Calculated properties

According to SevenNet-l3i5 (machine-learned potential), Sr (Im-3m) has an elastic stiffness constant C11 of 8.17 GPa, an elastic stiffness constant C12 of 15.74 GPa and an elastic stiffness constant C44 of 14.25 GPa.

According to SevenNet-0 (machine-learned potential), CdScGaC2 (P-4m2) has an elastic stiffness constant C11 of 84.14 GPa, an elastic stiffness constant C12 of 159.0 GPa, an elastic stiffness constant C13 of 62.61 GPa, an elastic stiffness constant C33 of 211.3 GPa and an elastic stiffness constant C44 of 43.41 GPa.

According to SevenNet-0 (machine-learned potential), AlCd2InO5 (P63/mmc) (remark: doubtful: the cell is unstable against strain in DFT) has an elastic stiffness constant C11 of 133.4 GPa, an elastic stiffness constant C12 of 174.1 GPa, an elastic stiffness constant C13 of 82.25 GPa, an elastic stiffness constant C33 of 197.1 GPa and an elastic stiffness constant C44 of 27.10 GPa.

According to PET-MAD-S 1.6 (machine-learned potential), BaAu4S6 (R-3m) has an elastic stiffness constant C11 of -121.1 GPa, an elastic stiffness constant C12 of 190.0 GPa, an elastic stiffness constant C13 of 20.73 GPa, an elastic stiffness constant C33 of 40.33 GPa and an elastic stiffness constant C44 of -42.09 GPa.

According to SevenNet-l3i5 (machine-learned potential), Li2TaNbS6 (R3) has an elastic stiffness constant C11 of 66.30 GPa, an elastic stiffness constant C12 of 38.52 GPa, an elastic stiffness constant C13 of 32.78 GPa, an elastic stiffness constant C33 of 80.62 GPa and an elastic stiffness constant C44 of -12.75 GPa.

According to SevenNet-0 (machine-learned potential), CuSbC2O6 (R-3) has an elastic stiffness constant C11 of 116.2 GPa, an elastic stiffness constant C12 of 115.8 GPa, an elastic stiffness constant C13 of 62.35 GPa, an elastic stiffness constant C33 of 90.58 GPa and an elastic stiffness constant C44 of -7.83 GPa.

At the SevenNet-0 (machine-learned potential) level, InB4N5 (R3m) (remark: doubtful: it relaxed to a cell whose proportions differ from the given one's by over 8%) shows an elastic stiffness constant C11 of 441.6 GPa, an elastic stiffness constant C12 of 130.9 GPa, an elastic stiffness constant C13 of 198.4 GPa, an elastic stiffness constant C33 of 620.7 GPa and an elastic stiffness constant C44 of -108.3 GPa.

At the MACE-MPA-0+D3(BJ) (machine-learned potential) level, NaNbS3 (R3c) shows an elastic stiffness constant C11 of 79.66 GPa, an elastic stiffness constant C12 of 59.06 GPa, an elastic stiffness constant C13 of 41.82 GPa, an elastic stiffness constant C33 of 66.65 GPa and an elastic stiffness constant C44 of -3.07 GPa.

At the PET-MAD-S 1.6 (machine-learned potential) level, BHfN2Cl (I-4m2) shows an elastic stiffness constant C11 of 156.2 GPa, an elastic stiffness constant C12 of 156.0 GPa, an elastic stiffness constant C13 of 101.2 GPa, an elastic stiffness constant C33 of 333.2 GPa and an elastic stiffness constant C44 of 11.89 GPa.

According to PET-MAD-S 1.6+D3(BJ) (machine-learned potential), PbSnPAs (R3m) has an elastic stiffness constant C11 of 69.28 GPa, an elastic stiffness constant C12 of 22.94 GPa, an elastic stiffness constant C13 of 6.96 GPa, an elastic stiffness constant C33 of 25.32 GPa and an elastic stiffness constant C44 of -0.92 GPa.

According to PBE, B1 HfN (remark: doubtful) has an elastic stiffness constant C11 of 593.0 GPa. As measured, HfN (Fm-3m) has a C11 of 679 GPa (rock salt).

According to SevenNet-l3i5 (machine-learned potential), ReNi2Si (Fm-3m) has an elastic stiffness constant C11 of 197.9 GPa, an elastic stiffness constant C12 of 288.5 GPa and an elastic stiffness constant C44 of -103.8 GPa.

At the SevenNet-0 (machine-learned potential) level, Sr2HfFeO6 (Fm-3m) shows an elastic stiffness constant C11 of 63.30 GPa, an elastic stiffness constant C12 of 116.2 GPa and an elastic stiffness constant C44 of 58.99 GPa.

According to PET-MAD-S 1.6 (machine-learned potential), NbCu (P4/nmm) has an elastic stiffness constant C11 of 171.0 GPa, an elastic stiffness constant C12 of 181.5 GPa, an elastic stiffness constant C13 of 111.2 GPa, an elastic stiffness constant C33 of 244.0 GPa and an elastic stiffness constant C44 of 51.07 GPa.

According to r2SCAN, rhombohedral Ba2BiTaO6 (remark: doubtful: the cell is unstable against strain in DFT) has an elastic stiffness constant C11 of 111.4 GPa, an elastic stiffness constant C12 of 218.8 GPa, an elastic stiffness constant C13 of 95.37 GPa, an elastic stiffness constant C33 of 191.1 GPa and an elastic stiffness constant C44 of -53.06 GPa.

According to MACE-MPA-0 (machine-learned potential), FeRhNi2 (Fm-3m) has an elastic stiffness constant C11 of 156.4 GPa, an elastic stiffness constant C12 of 220.5 GPa and an elastic stiffness constant C44 of 104.2 GPa.

According to SevenNet-0 (machine-learned potential), Li4CaCdGe2 (R-3m) has an elastic stiffness constant C11 of 66.98 GPa, an elastic stiffness constant C12 of 23.28 GPa, an elastic stiffness constant C13 of 20.50 GPa, an elastic stiffness constant C33 of 45.52 GPa and an elastic stiffness constant C44 of 1.19 GPa.

According to PET-OMat-S (machine-learned potential), CoV2 (Fm-3m) (remark: doubtful: the cell is unstable against strain in DFT) has an elastic stiffness constant C11 of 201.3 GPa, an elastic stiffness constant C12 of 148.9 GPa and an elastic stiffness constant C44 of -10.27 GPa.

According to r2SCAN, ZrS2 (Fm-3m) has an elastic stiffness constant C11 of 237.7 GPa, an elastic stiffness constant C12 of 47.85 GPa and an elastic stiffness constant C44 of -1.27 GPa.

According to PET-OMat-S (machine-learned potential), HfTaNbN3 (I4mm) has an elastic stiffness constant C11 of 449.3 GPa, an elastic stiffness constant C12 of 295.9 GPa, an elastic stiffness constant C13 of 128.7 GPa, an elastic stiffness constant C33 of 458.6 GPa and an elastic stiffness constant C44 of -7.88 GPa.

At the PET-OMAD-S (machine-learned potential) level, RbCd2AsS (I-4m2) (remark: doubtful: the cell is unstable against strain in DFT) shows an elastic stiffness constant C11 of 56.49 GPa, an elastic stiffness constant C12 of 24.79 GPa, an elastic stiffness constant C13 of 18.78 GPa, an elastic stiffness constant C33 of 83.51 GPa and an elastic stiffness constant C44 of -22.17 GPa.

At the PET-OMAD-S (machine-learned potential) level, CdSbScS4 (I-4) shows an elastic stiffness constant C11 of 18.77 GPa, an elastic stiffness constant C12 of 24.15 GPa, an elastic stiffness constant C13 of 16.48 GPa, an elastic stiffness constant C33 of 31.33 GPa and an elastic stiffness constant C44 of -729.4 GPa.

At the PET-OMat-S (machine-learned potential) level, Mn2PdZn (P4/mmm) (remark: not the ground state) shows an elastic stiffness constant C11 of 104.1 GPa, an elastic stiffness constant C12 of 128.4 GPa, an elastic stiffness constant C13 of 101.1 GPa, an elastic stiffness constant C33 of 152.8 GPa and an elastic stiffness constant C44 of 75.39 GPa.

At the SevenNet-0 (machine-learned potential) level, BaZrTe3 (P63/mmc) shows an elastic stiffness constant C11 of 54.95 GPa, an elastic stiffness constant C12 of 41.41 GPa, an elastic stiffness constant C13 of 27.47 GPa, an elastic stiffness constant C33 of 42.04 GPa and an elastic stiffness constant C44 of -6.08 GPa.